First-principles data

According to HSE06@PBE, a sheet of GePH6F has a computed energy band gap of 5.73 eV. At the DFT (LDA) level, tetragonal HgMgS2 in P-4m2 shows a computed energy band gap of 0.87 eV. According to r2SCAN+D4, monoclinic Cs2O6IBr in Cm (-3% biaxial strain in (001), no Poisson relaxation) has a computed energy band gap of 3.14 eV. At the DFT (PBE) level, MoNbS4 in Cmmm shows a computed energy band gap of 0.00 eV. According to GLLB-SC, antifluorite PtK2Br6 (pressurized to 2 GPa) has a computed energy band gap of 1.70 eV. According to DFT (PBEsol), monoclinic NiTiGeSi in Pm (ε_biax = +1.6% in the (001) plane) has a computed energy band gap of 0.00 eV. According to DFT (PBEsol), rutile VO2 (+3% axial strain along [100] at fixed cross-section) has a computed energy band gap of 0.00 eV. When unstrained VO2 (phase not stated) is measured, the band gap is 0.61 eV (semiconducting phase, from analysis of transport data, electrical measurements). According to HSE06@PBE, orthorhombic GaY3N4 in Cmmm has a computed energy band gap of 1.79 eV.